Computed values

With r2SCAN, we obtain for TaMnBe in Amm2 a density of 10.66 g/cm³, an energy above competing phases of 63 meV/atom, a cohesive energy of 5.12 eV/atom and a states at Fermi level of 0.67 per eV per atom.
In the lab, ZrS3 (P21/m) shows a density of 3.66 g/cm³ (monoclinic, 298 K). Calculations on ZrS3 in P21/m with r2SCAN+rVV10 yield a density of 3.72 g/cm³, an energy above competing phases of -92 meV/atom and a cohesive energy of 5.24 eV/atom.
With PBE, we obtain for TiSi2C3 in R3m a density of 3.41 g/cm³, an energy above competing phases of 321 meV/atom and a cohesive energy of 6.42 eV/atom.
Calculations on K2ReH6 in Fm-3m with PBE yield a density of 2.96 g/cm³, an energy above competing phases of 320 meV/atom and a cohesive energy of 2.50 eV/atom.
With r2SCAN+U, we obtain for CsVF4 in P4/mmm a density of 4.23 g/cm³ and an energy above competing phases of 5 meV/atom.
Calculations on Rh5Be4Si in R-3m with r2SCAN yield a density of 8.77 g/cm³, an energy above competing phases of 6 meV/atom, a cohesive energy of 5.49 eV/atom and a states at Fermi level of 0.24 per eV per atom.
With r2SCAN, we obtain for Na2PdC2 in Pnnm a density of 3.22 g/cm³, an energy above competing phases of 37 meV/atom and a cohesive energy of 4.31 eV/atom.
With PBE, we obtain for Sc3AlO6 in R-3 a density of 3.81 g/cm³, an energy above competing phases of -3 meV/atom and a cohesive energy of 6.86 eV/atom.
Calculations on tetragonal perovskite bismuth cobaltate with r2SCAN+U+rVV10 yield a density of 8.11 g/cm³ and an energy above competing phases of 43 meV/atom.
Calculations on TlSc(SO4)2 in P-3m1 with r2SCAN yield a density of 3.84 g/cm³, an energy above competing phases of 9 meV/atom and a cohesive energy of 4.90 eV/atom.
Calculations on GdYSc2O6 in Pmc21 with PBE yield a density of 5.69 g/cm³, an energy above competing phases of 25 meV/atom and a cohesive energy of 7.00 eV/atom.
Calculations on strontium yttrium tantalate in C2/m (spin-restricted) with r2SCAN yield a density of 6.36 g/cm³ and a cohesive energy of 6.73 eV/atom.